{"compound": "Al1 Ru1", "space_group": "Pm-3m", "system": "random distribution of Ga on the Al sublattice, 6.1 defects per 100 lattice sites, i.e. 12% of the Al sublattice", "method": "PBEsol", "typical distance from Ga to the nearest Ga [Å]": 3.80, "typical distance from Ga to the nearest Al [Å]": 2.98, "typical distance from Ga to the nearest Ru [Å]": 2.57, "typical distance from Al to the nearest Al [Å]": 2.96, "typical distance from Al to the nearest Ru [Å]": 2.57, "typical distance from Ru to the nearest Ru [Å]": 2.97}